Computed values

GaInTe$_{2}$, two-dimensional (2D) nanosheet; PBEsol+D3 (remark: doubtful); electron affinity 3.91 eV
TiHf$_{2}$Se$_{6}$, two-dimensional (2D) nanosheet, +2% in-plane uniaxial strain perpendicular to the shortest lattice vector; r2SCAN; electron affinity 5.24 eV
H$_{2}$MnO$_{2}$, two-dimensional (2D) nanosheet; PBEsol; electron affinity 1.66 eV
GeSb$_{2}$Te$_{4}$, two-dimensional (2D) nanosheet; LDA (remark: doubtful); electron affinity 5.15 eV
CrOCl, sheet; RPBE+U; electron affinity 5.19 eV
GaSe, two-dimensional (2D) nanosheet; PBEsol; electron affinity 3.78 eV
In$_{6}$TeS$_{2}$Se$_{3}$, two-dimensional (2D) nanosheet, in-plane ε$_{xx}$ = ε$_{yy}$ = +2.4%; HSE06@PBE (remark: doubtful); electron affinity 4.52 eV
ScSbTe$_{3}$, two-dimensional (2D) nanosheet; rev-vdW-DF2; electron affinity 4.48 eV
MnI$_{2}$, two-dimensional (2D) nanosheet, at the lattice parameters of CrI$_{2}$; PBE; electron affinity 4.36 eV
MgO, sheet; PBE; electron affinity 1.57 eV
ScSbSeTe$_{2}$, two-dimensional (2D) nanosheet, in-plane ε$_{xx}$ = ε$_{yy}$ = -2.4%; HSE06 (remark: doubtful); electron affinity 4.48 eV
W2S3Se, sheet, +0.5% uniaxial strain in its plane, at right angles to a shortest lattice vector; optB88-vdW (remark: doubtful); electron affinity 3.68 eV
GeO, two-dimensional (2D) nanosheet; LDA; electron affinity 3.80 eV
GeSb$_{2}$SeTe$_{3}$, two-dimensional (2D) nanosheet, uniaxial strain ε$_{xx}$ = -1%, x ∥ shortest lattice vector; PBE0@PBE (remark: doubtful); electron affinity 4.71 eV
BiCdSbTe$_{4}$, two-dimensional (2D) nanosheet; HSE06; electron affinity 4.23 eV
ScCl$_{3}$, two-dimensional (2D) nanosheet, at the lattice parameters of FeCl$_{3}$; HSE03; electron affinity 3.87 eV
ZrS$_{2}$, two-dimensional (2D) nanosheet, uniaxial strain ε$_{xx}$ = +1.5%, x ∥ shortest lattice vector; SCAN; electron affinity 5.25 eV
Bi2Sb2SeS3Te2, sheet; PBEsol (remark: doubtful); electron affinity 4.72 eV
SnGeSb$_{4}$Te$_{8}$, two-dimensional (2D) nanosheet, +2% uniaxial strain along the shortest lattice vector, other dimensions fixed; PBE; electron affinity 4.39 eV
InS, two-dimensional (2D) nanosheet; HSE06@PBE; electron affinity 4.43 eV
GeCrTe$_{3}$, two-dimensional (2D) nanosheet, in-plane ε$_{xx}$ = ε$_{yy}$ = +1.6%; PBEsol; electron affinity 4.69 eV
MoS$_{2}$, two-dimensional (2D) nanosheet, in-plane ε$_{xx}$ = ε$_{yy}$ = -1.6%; PBEsol; electron affinity 4.00 eV
GaTe, two-dimensional (2D) nanosheet, +1.5% in-plane uniaxial strain perpendicular to the shortest lattice vector; HSE06@PBE; electron affinity 3.71 eV
BiSbSeTe$_{2}$, two-dimensional (2D) nanosheet, +1.5% in-plane uniaxial strain perpendicular to the shortest lattice vector; r2SCAN; electron affinity 4.55 eV
BiAsSe2Te, sheet; PBEsol; electron affinity 4.88 eV
ZrAsBr, two-dimensional (2D) nanosheet; PBE (remark: doubtful); electron affinity 4.38 eV
Zn$_{3}$CdO$_{4}$, two-dimensional (2D) nanosheet; HSE06 (remark: doubtful); electron affinity 3.82 eV
BiSbSe3, sheet; WC; electron affinity 5.11 eV
CdP$_{2}$SnS$_{6}$, two-dimensional (2D) nanosheet; HSE06; electron affinity 3.46 eV
SnSe$_{2}$, two-dimensional (2D) nanosheet, in-plane ε$_{xx}$ = ε$_{yy}$ = +0.5%; PBE; electron affinity 5.29 eV
As$_{4}$P$_{3}$I$_{3}$, two-dimensional (2D) nanosheet, in-plane ε$_{xx}$ = ε$_{yy}$ = +2%; PBE (remark: doubtful); electron affinity 5.07 eV
WSeTe, two-dimensional (2D) nanosheet; PBEsol (remark: doubtful); electron affinity 3.20 eV